Task: estimate the vdW-DF result for Rb2Pb2AsBi [P3m1].
Answer: energy of formation -0.4 eV per atom

Task: estimate the r²SCAN result for Ti2Ni3 [I4/mmm] (remark: doubtful: it includes the strain energy of another functional's geometry).
Answer: energy of formation -0.4 eV per atom